DFT results

formula  symmetry  functional  result
TiPt$_{6}$Zn$_{5}$  #12  r2SCAN  elastic stiffness constant C$_{11}$ 329 GPa; elastic stiffness constant C$_{12}$ 122 GPa; elastic stiffness constant C$_{13}$ 151 GPa; elastic stiffness constant C$_{22}$ 347 GPa; elastic stiffness constant C$_{23}$ 145 GPa; elastic stiffness constant C$_{33}$ 298 GPa
CuPdCl$_{4}$  #2  r2SCAN+rVV10  elastic stiffness constant C$_{45}$ 4.8 GPa; elastic stiffness constant C$_{46}$ 2.1 GPa; elastic stiffness constant C$_{56}$ 0.1 GPa